formula	symmetry	functional	ΔHf [eV/atom]
Zr6Sn2Si	P-62m	r2SCAN	-0.68